First-principles data

Compound & Symmetry & Case & Functional & Remark & E_form [eV] \\
\hline
monoclinic Ga₅InP₅As & Cm, #8 & neutral native arsenic interstitial, supercell size: 36 atoms, reference: pure elements & DFT-HSE06 & doubtful: it includes the strain energy of another functional's geometry & 3.5 \\